Simulation summary

K2MgGeSeS3 [Cm] by DFT-r2SCAN -> mh* (harmonic average over directions) 0.943 m_e, highest Γ-point phonon frequency of the simulation cell 389.8 cm⁻¹, ΔE_mix vs. I-42m K2MgGeSe4 and I-42m K2MgGeS4 4.058 meV/atom
lithium thioindate [P-4m2] by DFT-PBEsol -> mh* (harmonic average over directions) 0.566 m_e, shear modulus (VRH average) 16.89 GPa, polycrystalline Young's modulus (Hill) 44.72 GPa, C11 85.54 GPa, C12 19.17 GPa
Al7As2P4Sb [P1] by r2SCAN+SOC -> mh* (harmonic average over directions) 0.342 m_e, ΔE_mix vs. R3 Al7P4Sb3 and R3 Al7P4As3 5.785 meV/atom
Li2ZnBr2Cl2 [Cmm2] by DFT-PBEsol (remark: doubtful) -> mh* (harmonic average over directions) 1.093 m_e
Cu3NaO2 [P-3m1] by DFT-PBEsol -> mh* (harmonic average over directions) 0.859 m_e, C11 52.29 GPa, C12 33.81 GPa, C13 13.52 GPa, C33 15.76 GPa
CuIO2Sr2 [R-3m] by optB88-vdW (remark: doubtful) -> mh* (harmonic average over directions) 8.117 m_e
MgPSbSi [Cc] by DFT-PBEsol (remark: doubtful) -> mh* (harmonic average over directions) 0.258 m_e
H4LiNa3Se4 [P1] by DFT-PBEsol (remark: doubtful) -> mh* (harmonic average over directions) 1.352 m_e
Al4BiInSb4 [Cm] by DFT-PBEsol -> mh* (harmonic average over directions) 0.111 m_e, shear modulus (VRH average) 26.01 GPa, polycrystalline Young's modulus (Hill) 66.36 GPa, Hill-averaged Poisson ratio 0.276, longitudinal sound speed in the polycrystalline material 4.111 km s⁻¹
Cl2O4PbSb2Sr [Amm2] by DFT-r2SCAN -> mh* (harmonic average over directions) 3.298 m_e
AsFMgO4Sr [C2/c] by DFT-PBEsol (remark: doubtful) -> mh* (harmonic average over directions) 4.144 m_e
Rb2TlCO3F [P21/m] by SG4 (remark: doubtful) -> mh* (harmonic average over directions) 5.064 m_e
Cl4CsOV [C2] by DFT-PBEsol (remark: doubtful) -> mh* (harmonic average over directions) 3.332 m_e
Ca6SnO8 [Fm-3m] by DFT-PBEsol -> mh* (harmonic average over directions) 1.038 m_e, shear modulus (VRH average) 68.24 GPa, polycrystalline Young's modulus (Hill) 168.6 GPa, C11 201.1 GPa, C12 58.64 GPa
ScGe2SbSe5 [Cm] by DFT-PBEsol -> mh* (harmonic average over directions) 0.134 m_e, shear modulus (VRH average) 24.71 GPa, polycrystalline Young's modulus (Hill) 63.03 GPa, Hill-averaged Poisson ratio 0.275, longitudinal sound speed in the polycrystalline material 3.841 km s⁻¹
Ge2MgO7Zn4 [R3m] by DFT-r2SCAN -> mh* (harmonic average over directions) 3.529 m_e